formula	space group	case	method	remark	result
HfFe4Pd	F-43m	-	r2SCAN+rVV10	-	N(E) within ~0.4 eV of E_F 0.676 states/eV per atom; spin polarisation of the electronic states near the Fermi level -55.83 %; maximum spin magnetic moment on a single atom 2.634 Bohr magnetons
ZrRuAl	P31m	Cd substituting for Al, 1 in 9	MS-PBEl	-	N(E) within ~0.4 eV of E_F 0.685 states/eV per atom
monoclinic V2AgGa	#11	-	HSE06	-	N(E) within ~0.4 eV of E_F 0.417 states/eV per atom
orthorhombic Ag2CdPbTe4	#42	-	r2SCAN	-	N(E) within ~0.4 eV of E_F 0.308 states/eV per atom
NdPdSb2	P4/nmm	Pt substituting for Pd, 25% Pt	PBEsol+SOC	-	N(E) within ~0.4 eV of E_F 1.871 states/eV per atom; total spin moment m_s of the cell 13.45 Bohr magnetons; maximum spin magnetic moment on a single atom 3.011 Bohr magnetons; maximum absolute site-resolved orbital moment m_orb 2.224 Bohr magnetons
D019 WCo3	#194	Pt on the Co site (Pt_Co), substituted fraction x = 1/18	r2SCAN	-	N(E) within ~0.4 eV of E_F 0.613 states/eV per atom; spin polarisation of the electronic states near the Fermi level 2.62 %; total spin moment m_s of the cell 9.757 Bohr magnetons; maximum spin magnetic moment on a single atom 0.817 Bohr magnetons
TiMoSe3Te	P3m1	neutral Te-on-Se antisite (site 3 of 3), 24-atom cell	rVV10	-	N(E) within ~0.4 eV of E_F 0.406 states/eV per atom
L21 FeCo2Ge	-	Ni on the Fe site (Ni_Fe), doped with 12.5% nickel	PBEsol	-	N(E) within ~0.4 eV of E_F 0.959 states/eV per atom; spin polarisation of the electronic states near the Fermi level -56.03 %; total spin moment m_s of the cell 38.9 Bohr magnetons; maximum spin magnetic moment on a single atom 2.853 Bohr magnetons
orthorhombic Pd3S	#63	Bi on the Pd site (Bi_Pd) (9-fold site), substituted fraction x = 1/24	r2SCAN	-	N(E) within ~0.4 eV of E_F 0.508 states/eV per atom
tetragonal PdCuZnAl	#99	Li on the Zn site (Li_Zn), substituted fraction x = 1/8	HSE06	-	N(E) within ~0.4 eV of E_F 0.225 states/eV per atom
trigonal HfTaNbC3	#156	neutral Ta monovacancy (V_Ta) (site 1 of 2), 48-atom simulation cell	HSE06	-	N(E) within ~0.4 eV of E_F 0.303 states/eV per atom
hexagonal Hf2Cr3Si	#194	Ge on the Si site (Ge_Si), doped with 16.7% germanium	PBEsol	-	N(E) within ~0.4 eV of E_F 0.895 states/eV per atom
tetragonal W2Al5	#127	neutral Al antisite on the W site (Al_W), 42-atom simulation cell	rSCAN	-	N(E) within ~0.4 eV of E_F 0.347 states/eV per atom
hexagonal Ti6Si2C	#189	-	revTPSS	-	N(E) within ~0.4 eV of E_F 0.531 states/eV per atom
orthorhombic Mn3Ir5	#65	Co on the Mn site (Co_Mn) (next to 10 Ir and 2 Mn), substituted fraction x = 1/12	r2SCAN	-	N(E) within ~0.4 eV of E_F 0.930 states/eV per atom; spin polarisation of the electronic states near the Fermi level 40.15 %; total spin moment m_s of the cell 36.53 Bohr magnetons; maximum spin magnetic moment on a single atom 3.649 Bohr magnetons
cubic NaInGe	#216	Cd on the Na site (Cd_Na), substituted fraction x = 1/8	LDA	-	N(E) within ~0.4 eV of E_F 0.184 states/eV per atom
trigonal Pt6NbAl8	#162	far configuration	HSE03	-	N(E) within ~0.4 eV of E_F 0.248 states/eV per atom
tetragonal CaLa2CSn	#123	-	PBEsol	-	N(E) within ~0.4 eV of E_F 0.362 states/eV per atom
tetragonal Ba2V5O9	#123	neutral Ba monovacancy (v_Ba), 32-atom simulation cell	r2SCAN	-	N(E) within ~0.4 eV of E_F 0.363 states/eV per atom
tetragonal Hf2NbAl	#123	neutral Nb monovacancy (V_Nb), 32-atom simulation cell	PBEsol	-	N(E) within ~0.4 eV of E_F 0.941 states/eV per atom
Mn5Si3-type Y5Si3	-	K on the Y site (K_Y) (15-fold site), substituted fraction x = 1/20	HSE06	-	N(E) within ~0.4 eV of E_F 0.431 states/eV per atom
orthorhombic Ca2Ru2O7	#74	Fe on the Ru site (Fe_Ru) (site 1 of 2), substituted fraction x = 1/8	r2SCAN	-	N(E) within ~0.4 eV of E_F 0.216 states/eV per atom; spin polarisation of the electronic states near the Fermi level 41.44 %; total spin moment m_s of the cell 23.43 Bohr magnetons; maximum spin magnetic moment on a single atom 2.535 Bohr magnetons
hexagonal Sc6OsTe2	#189	-	r2SCAN	-	N(E) within ~0.4 eV of E_F 0.871 states/eV per atom
orthorhombic W3VS6Se2	#44	As on the S site (As_S) (next to 3 W), substituted fraction x = 1/12	GFN1-xTB (tight binding)	doubtful: it relaxed to a cell whose proportions differ from the given one's by over 8%	N(E) within ~0.4 eV of E_F 0.597 states/eV per atom